Simulation summary

Within optB86b-vdW, a neutral Sc-on-La antisite in Mg6LaSc [P4/mmm] (32-atom cell) is found to have a density of states within about 0.4 eV of the Fermi level of 0.581 states/eV per atom.

Within rev-vdW-DF2, the (11-20) surface of Si3CGe2 [P3m1] (5.5 Å film) is found to have a density of states within about 0.2 eV of the Fermi level of 0.388 states/eV per atom.